DFT results

Formula & Case & Method & Remark & Result \\
\hline
clean β-Ga$_{2}$O$_{3}$ (010) surface & ordered monolayer of the carboxylic acid C19H38O2 (R-COOH → RCOO* + H*, R = octadecyl, H* on a surface anion) & r²SCAN+rVV10 on rev-vdW-DF2 geometries & this kind of calculation missed its lab check & optimal packing density among 1.46, 2.91 and 4.37 (lowest energy per molecule) 1.46 molecules/nm² \\
bare CoSi2(111), ending in a Si-Co-Si trilayer & ordered monolayer of the thiol C4H10S (R-SH → RS* + ½ H2, R = butyl) & rev-vdW-DF2 & this kind of calculation missed its lab check & optimal packing density among 3.28, 4.1 and 5.47 (lowest energy per molecule) 3.28 molecules/nm² \\
H/Ge(111) (1 ML, on-top sites) & ordered monolayer of the alkene C12H7F17 (Ge-H* + R-CH=CH2 → Ge-CH2CH2R*, R = 1H,1H,2H,2H-perfluorodecyl) & BEEF-vdW on rev-vdW-DF2 geometries & this kind of calculation missed its lab check & optimal packing density among 2.41, 2.89 and 3.61 (lowest energy per molecule) 2.89 molecules/nm² \\
bare anatase TiO2(101) & ordered monolayer of the carboxylic acid C7HF5O2 (R-COOH → RCOO* + H*, R = pentafluorophenyl, H* on a surface anion) & BEEF-vdW on rev-vdW-DF2 geometries & this kind of calculation missed its lab check & optimal packing density among 2.07, 2.58 and 3.45 (lowest energy per molecule) 2.58 molecules/nm² \\
bare Pd(111) surface & ordered monolayer of the amine C18H39N (R-NH2 → RNH2*, R = octadecyl) & r²SCAN+rVV10 on rev-vdW-DF2 geometries & this kind of calculation missed its lab check; r2SCAN+rVV10's magnetism here may be an artefact & optimal packing density among 3.81, 4.36 and 5.09 (lowest energy per molecule) 3.81 molecules/nm² \\
clean MgO(100) surface & ordered monolayer of the sulfonic acid C4H10O3S (R-SO3H → RSO3* + H*, R = butyl, H* on a surface anion) & rev-vdW-DF2 & this kind of calculation missed its lab check & optimal packing density among 3.25, 3.79 and 4.55 (lowest energy per molecule) 3.25 molecules/nm² \\
bare RuAl(110) & ordered monolayer of the amine C12H27N (R-NH2 → RNH2*, R = dodecyl) & BEEF-vdW on rev-vdW-DF2 geometries & this kind of calculation missed its lab check; r2SCAN+rVV10's magnetism here may be an artefact & optimal packing density among 3.19, 3.99 and 5.32 (lowest energy per molecule) 3.19 molecules/nm² \\
hydroxylated rutile SnO2(110), with 4.7 terminal OH and 4.7 bridging OH per nm² & ordered monolayer of the silanetriol C8H20O3Si (O-H* + R-Si(OH)3 → O-Si(OH)2R* + H2O, R = octyl) & rev-vdW-DF2 & this kind of calculation missed its lab check; sensitive to the slab's thickness; the silanes aren't cross-linked & most favorable packing density by energy per molecule (3.11 or 4.66) 3.11 molecules/nm² \\